Calculated properties

crystal	case	functional	remark	d_min(H_ads···Si_surf), nonbonded [Å]
SiH(NMe2)3 adsorbed on Si(110), with one H on each top Si atom	coverage 0.80 per nm², intact	r²SCAN+rVV10	-	2.91
NEt3 adsorbed on amorphous SiO2 with 4.1 F per nm²	molecular adsorption, coverage 0.69 nm⁻²	r²SCAN+rVV10	one small patch, and a learned potential made the glass; the surface is metastable, as it has a lower form	2.90